Simulation summary

## trigonal GaAl5P3As3 in P3m1
GFN1-xTB (tight binding) results
B_0: 67 GPa

## Hf4Si3Ge in P2/m
PET-OMAD-S (machine-learned potential) results
B_0: 128 GPa